Bi5As3Se12 (space group Pm)
functional: DFT-HSE06
remark: doubtful: the cell and its end members may not have kept one structure
formation energy referenced to the Pnma phases of Bi₂Se₃ and As₂Se₃: 26.41 meV per atom